Simulation summary

compound & symmetry & system & theory & remark & result \\
\hline
Si (silicon) & - & C-C pair (C$_\text{i}$–C$_\text{Si}$), charge 0, spin 1, about D2d symmetry, nucleus: Si with 4 Si at 2.35 to 2.36 Å, 9.24 Å from the atom with the most spin, mean of 8 alike & hybrid DFT (HSE06) & the isotropic part lacks core polarization & smallest-magnitude principal value of the ²⁹Si hyperfine tensor -2.88 MHz; intermediate-magnitude principal value of the ²⁹Si hyperfine tensor -2.98 MHz; ²⁹Si HF tensor principal value A$_{ii}$ (largest in magnitude) -3.23 MHz \\
gas-phase reaction Fe(CO)4(PEt3) → Fe(CO)4 + PEt3 & - & - & CCSD(T)//PBE0-D3(BJ) & a ground state's spin is unsure; a large T1 diagnostic & BDE at 298 K 253.7 kJ mol⁻¹ \\
CaAu & Cmcm & axes a < c < b & DFT-PBEsol & - & a-axis lattice constant 3.930 angstrom; b lattice parameter 10.932 angstrom; c-axis lattice parameter 4.557 angstrom \\
gas-phase reaction Al(C2H5)2(MeCp) → AlH(C2H5)(MeCp) + C2H4 & - & - & PBE0-D3(BJ) & - & size of the transition state's single imaginary frequency 597 cm^-1; stretched C-H bond length in the TS geometry (bond breaking) 1.755 angstrom; stretched Al-C bond length in the TS geometry (bond breaking) 2.181 angstrom; Al–H distance in the transition state, forming bond 1.675 angstrom \\
F on O's site in amorphous In-Ga oxide (In:Ga = 1:2) & - & at an O site originally bonded to Ga at 1.78 Å, In at 2.05 Å, In at 2.12 Å & DD-PBE0 & a learned potential made the glass; not checked against measurements; one site in one model; includes a lasting rearrangement of the glass & (+/-) level's depth below the conduction band minimum 0.16 eV \\
an isolated pair of neutral Zr and Sb atoms & - & lowest electronic state found, relative to the separate atoms & scalar-relativistic r²SCAN & not checked against measurements & interatomic potential at 0.8 Å 601.3 eV; interatomic potential at 0.9 Å 374.5 eV; interatomic potential at 1 Å 243.8 eV \\
the fourth intermediate in the aqueous cleavage of the Zr-O bond of Zr(OH)3-OZr(OH)3 (a cluster model of ZrO2) by H3PO4 & - & 3 further explicit waters, etchant at 1 mol/L, a path on which the metal first binds the new group; at this point: with the bond whole and a new group other than water on the metal & B3LYP-D4/C-PCM & - & Zr–O distance to the leaving group 2.190 angstrom \\
In-Ga-Zn oxide (amorphous, 1:3:2 metal atomic ratio) & - & Ga atom (bonded to 4 O; 3.87 Å from the defect) at interstitial H (charge -1; as H on metal; nearest metals Ga at 1.6 Å, Ga at 2.4 Å, Zn at 2.4 Å, Ga at 2.8 Å and Zn at 2.9 Å) & DFT (r2SCAN) & such values missed their lab check; a learned potential made the glass; usually not the lowest form at this charge; includes a lasting rearrangement of the glass & quadrupole interaction constant C_Q of the ⁷¹Ga nucleus 15.6 MHz; quadrupole asymmetry parameter η 0.25 \\
N dopant at the O site of amorphous In-Zn-O with cation ratio In:Zn = 1:5 & - & at an O site originally bonded to Zn at 1.94 Å, Zn at 1.96 Å, Zn at 1.96 Å, Zn at 2.03 Å, Fermi level at the conduction band minimum, against ½N2 and ½O2 & HISS & a learned potential made the glass; not checked against measurements, and a related check on crystals missed; one site in one model & defect formation energy, q = +1 6.35 eV; defect formation energy, q = -1 3.87 eV \\
the reaction CH2OH* → HCHO* + H* on Ru(10-11) & - & - & r²SCAN+rVV10//rev-vdW-DF2 & not checked against measurements & energy change of the surface reaction, each species adsorbed on its own -0.93 eV \\
In-Ga-Zn oxide (amorphous, 2:1:3 metal atomic ratio) & - & Zn atom (bonded to 4 O; 2.56 Å from the defect) at interstitial H (charge -1; as a hydroxyl; nearest metals Zn at 2.4 Å, Zn at 2.6 Å, In at 2.7 Å, In at 2.7 Å and Zn at 2.8 Å) & LAK on r²SCAN geometries & such values missed their lab check; a learned potential made the glass; it may ionize in a larger cell; metals trap two of the electrons, and in HSE06 such forms are almost never as stable as charge +1; includes a lasting rearrangement of the glass & C_Q(⁶⁷Zn) 14.3 MHz \\
aqueous-phase process B(OH)$_{2}$(NHBH$_{2}$) + H$_{3}$PO$_{4}$ → BH$_{2}$(NH$_{2}$) + P(O)(OH)$_{2}$(OB(OH)$_{2}$) & - & undissociated molecules at 1 mol/L in pure water, no explicit solvent & ωB97M-V/C-PCM//B3LYP-D4 & checked against only a few measurements & Gibbs free energy change for the reaction at 25 °C -32.9 kJ mol⁻¹ \\
amorphous Si3N4 with 4.3 NH2 and 4.3 NH per nm² & - & reaction N-H* + Ru(EtCp)2 → N-Ru(EtCp)* + EtCpH (Ru(EtCp)2 = bis(ethylcyclopentadienyl)ruthenium) at a full inhibitor layer of butylamine (bound by BuNH2 → C4H11N*; 1.7 per nm²), 1.16 nm² cell & rev-vdW-DF2//r²SCAN+rVV10 & not checked against measurements; an unconfirmed saddle; its edge-sharing tetrahedra may be unusually reactive; one patch of a glass that a learned potential made; the slab has a lower form & transition-state energy relative to the separated reactants 1.49 eV; E$_{a}$ from the adsorbed state 2.45 eV; change in transition-state energy due to the inhibitor (inhibited − uninhibited, most favorable site on each) -0.14 eV \\
a Si dangling bond (backed by two Si and one O) near the interface of HfO2/SiO2 on Si(001) & - & 0.6 Å into the Si from interface 1, the upper (001) face of Si against SiO2, total charge 0, reaction: Si• + H2S → Si-SH + H & RPBE + transition-state theory with a kT/h prefactor & one path at one site in one model; the released atom ends up bonded, not free; more than one step, with one saddle converged; not checked against measurements & order of magnitude, log10(k/s⁻¹), of the forward rate with zero-point vibrational energy correction at 125 °C 10.0; order of magnitude, log10(k/s⁻¹), of the forward rate with zero-point vibrational energy correction at 400 °C 11.4; log10(k$_{reverse}$ [s⁻¹]) at 125 °C, incl. ZPE -2.0; log10(k$_{reverse}$ [s⁻¹]) at 400 °C, incl. ZPE 4.3 \\
TiN (titanium mononitride) & Fm$\bar{3}$m & O diffusing interstitially, under 1 bar each of H2O and H2, as if the solution stayed dilute and no compound formed & RPBE + harmonic transition-state theory on rescaled r²SCAN geometries and vibrations & not checked against measurements & log₁₀ of the permeability Φ (atoms m⁻¹ s⁻¹) at 100 °C -55.3; log₁₀ of the permeability Φ (atoms m⁻¹ s⁻¹) at 400 °C -21.5; log₁₀ of the permeability Φ (atoms m⁻¹ s⁻¹) at 800 °C -5.7 \\
zinc blende AlN with Zn on 8.33% of the cation sites and V on 4.17% of the cation sites & - & stress-free, one quasi-random Al42Zn4V2N48 cell & r²SCAN+rVV10 & - & Bader charge of Al (average) 2.49 e; Bader charge of V (average) 2.00 e; Bader charge of Zn (average) 1.07 e; Bader charge of N (average) -2.35 e \\
bilayer of GaSe-type Ga2SSe (Se-Ga-Ga-S from the bottom) on H-MoTe2 in AbA CaaC stacking & - & sites lettered from the bottom, anions in capitals, strained to a common lattice & HSE06 on r²SCAN+rVV10 geometries & not checked against measurements & calculated electronic band gap 1.3 eV \\
aqueous conversion of [Co(C5H10NO2S)(H2O)3]⁺ (octahedral, quartet, ligand bound by 1 amine N, 1 carboxyl O and 1 thioether S) to [Co(C5H10NO2S)(H2O)2]⁺ (square pyramidal, quartet, ligand bound by 1 amine N, 1 carboxyl O and 1 thioether S) & - & balanced by liquid water; ligand, in any protonation state: L-methioninate & ωB97M-V/SMD//B3LYP-D4 with no outer waters & not checked against measurements & ΔG° at 25 °C 19.4 kJ mol⁻¹ \\
Ga-vacancy defect near the interface of a pseudomorphically strained Al$_{0.5}$Ga$_{0.5}$N epilayer on GaN(0001) & - & 6.0 Å into the Al0.5Ga0.5N from interface 2, the N face, (000-1), of GaN against Al0.5Ga0.5N, at a site bonded to 4 N & hybrid DFT (HSE06) & one site in one model; the defect moves or rebonds away from this site; this method missed its lab check & ε(+3/0) − E$_{VBM}$, GaN 0.49 eV; E$_{C}$ − E$_{t}$ (+3/0, GaN) 2.72 eV; ε(+3/0) − E$_{VBM}$, Al$_{0.5}$Ga$_{0.5}$N 0.96 eV; E$_{C}$ − E$_{t}$ (+3/0, Al$_{0.5}$Ga$_{0.5}$N) 3.19 eV \\
amorphous SiO2 with 4.1 OH per nm² & - & reaction [C2H2O2]H* + RuO4 → [C2H2O2]ORuO2(OH)* at a full inhibitor layer of acetic acid (bound by AcOH + OH* → C2H3O2* + H2O; 3.4 per nm²), 1.45 nm² cell & rev-vdW-DF2//r²SCAN+rVV10 & not checked against measurements; one patch of a glass that a learned potential made; the slab has a lower form & transition-state energy relative to the separated reactants 0.93 eV; E$_{a}$ from the adsorbed state 1.37 eV; energy of the adsorbed products relative to the separated reactants -0.76 eV \\
amorphous RuO$_{2}$ film on Ru(0001) bearing 3.8 OH/nm² (model of the native oxide on Ru) & - & reaction HfCl4 → HfCl3* + Cl* at a full inhibitor layer of acetic acid (bound by AcOH + OH* → C2H3O2* + H2O; 3.8 per nm²), less one molecule per cell,, 1.57 nm² cell, gas at 10 Pa & transition-state theory on r²SCAN+rVV10 & not checked against measurements; one patch of a glass that a learned potential made; the product can fall back, so it assumes a further step that takes 1 s; the reference layer relaxed to a lower form; with estimated vibrations & log10 of the net rate per site in s⁻¹ at 150 °C, ignoring competing reactions -3.9; log10 of the net rate per site in s⁻¹ at 250 °C, ignoring competing reactions -3.2; log10 of the net rate per site in s⁻¹ at 350 °C, ignoring competing reactions -3.2 \\
β-lithium aluminide & - & - & r²SCAN with spin–orbit coupling & not checked against measurements & total Fermi surface area, summed over both spins 7.25 Å⁻²; v$_{F}$ (Fermi-surface average) 5.68 ×10⁵ m/s; DOS at E$_{F}$ 0.169 states/(eV atom) \\
clean (001) surface of GaAs in the c(4×4)β structure & - & reaction As4(g) → As4* (adsorption of a growth species), 1.28 nm² cell & HSE06-D3(BJ)//r²SCAN+rVV10 & not checked against measurements & adsorption energy E$_{ads}$ (negative if bound) -0.98 eV \\
amorphous Si2N2O with 1.7 NH2, 3.4 OH and 3.4 NH per nm² & - & etch step (*NH)2(*O)Si(OH) + HCl(g) → (*NH)(*O)SiCl(OH) + *NH2 (HCl breaking the Si-N back bond), at the Si that starts bonded to O at 1.62, O at 1.66, N at 1.70 and N at 1.73 Å, whose 1.73 Å bond breaks, 1.18 nm² cell & rev-vdW-DF2//r²SCAN+rVV10 & r2SCAN+rVV10 missed its lab check on barriers; a higher saddle may lie on the way; a proton is already shared or passed in the adsorbed state; its edge-sharing tetrahedra may be unusually reactive; one patch of a glass that a learned potential made; one site of one small amorphous model; the saddle covers only a later part of the step; the surface is metastable, as it has a lower form & energy barrier from the adsorbed reactants to the transition state 0.82 eV \\
OH-terminated amorphous Al$_{2}$O$_{3}$ (7.2 OH nm⁻²) & - & reaction SiH4 → SiH3* + H*, 1.11 nm² cell & rev-vdW-DF2//r²SCAN+rVV10 & r2SCAN+rVV10 missed its lab check on barriers; includes a surface proton's move; one patch of a glass that a learned potential made; the slab has a lower form & E$_{a}$ from the adsorbed state 0.94 eV \\
theta-TaN & P-6m2 & averaged over orientations, single crystal with fully diffuse surfaces & PBEsol + a Boltzmann size-effect model & not checked against measurements; its bulk resistivity comes from a calculation that missed its lab check & resistivity of a 5 nm wide square wire at 295 K 409 μΩ·cm; resistivity of a 10 nm wide square wire at 295 K 224 μΩ·cm; resistivity of a 20 nm wide square wire at 295 K 129 μΩ·cm; resistivity of a 50 nm wide square wire at 295 K 69.7 μΩ·cm \\
Si (Fd-3m) with Ge on 0.463% of the Si sites (2.3×10²⁰ cm⁻³) & - & periodic array of neutral dopants, at the undoped r2SCAN lattice, no spin-orbit coupling & TASK on r²SCAN geometries & not checked against measurements; the relaxation didn't fully converge & dopant-induced VB edge shift (host-core reference) 0.003 eV; valence-band-edge spectral weight after doping 100 %; Ge character of the VBM 0.8 %; doping-induced conduction band edge shift (aligned at the host cores) 0.001 eV; fraction of spectral weight preserved at the conduction band edge 100 %; Ge contribution to the conduction band minimum 0.5 % \\
one K atom on free-standing monolayer 1H-TaS2 with two S vacancies, one in each face and as close as they can be & - & - & r²SCAN+rVV10 on rev-vdW-DF2 geometries & not checked against measurements; noisy, as this method makes the sheet falsely magnetic & through-sheet diffusion barrier from where the atom lands 4.45 eV \\
clean (111) surface of copper & - & reaction HfCp(NMe2)3 → Hf(C5H5)(NMe2)2* + NMe2* (HfCp(NMe2)3 = (cyclopentadienyl)tris(dimethylamido)hafnium) at a full inhibitor layer of trichloro(propyl)silane (bound by Si(nPr)Cl3 → SiC3H7Cl2* + Cl*; 2.0 per nm²), 1.48 nm² cell & optB88-vdW//r²SCAN+rVV10 & not checked against measurements; an unconfirmed saddle; the inhibitors move aside, over an unknown barrier & transition-state energy relative to the separated reactants 0.46 eV; E$_{a}$ from the adsorbed state 1.52 eV; change in transition-state energy due to the inhibitor (inhibited − uninhibited, most favorable site on each) 0.86 eV \\
RuAl (ruthenium aluminide) & Pm$\bar{3}$m & Sn replacing Al, rich limits set by the pure elements or spontaneous vacancies, ignoring other compounds & DFT (r2SCAN) & not checked against measurements & dissolution energy of Sn from bulk Sn (Ru-rich) -0.19 eV; dissolution energy of Sn from bulk Sn (Al-rich) 1.23 eV \\
magnesium- and zirconium-codoped wurtzite AlN, with 8.33% and 8.33% of cation sites occupied, respectively & - & (0001) film at +2% biaxial strain, one quasi-random Al40Mg4Zr4N48 cell & r²SCAN+rVV10 & - & density ρ 3.428 g/cc; effective polar phonon frequency normal to the c axis 609 cm^-1; effective polar optical phonon frequency parallel to the c axis 515 cm^-1 \\
hexagonal La2O3 & P-3m1 & vanadium (V, which isn't a vacancy) on La's site & hybrid DFT (HSE06) & less sure for a partly filled d or f shell; r2SCAN misplaces the host's 4f levels; the host's gap may be too narrow; this method missed its lab check & (2+/+) level relative to the valence band maximum 2.47 eV; (2+/+) level's depth below the conduction band minimum 2.81 eV; (+/0) level relative to the valence band maximum 3.02 eV; donor ionization energy (+/0) 2.25 eV; acceptor ionization energy (0/-) 4.29 eV; (0/-) level's depth below the conduction band minimum 0.99 eV \\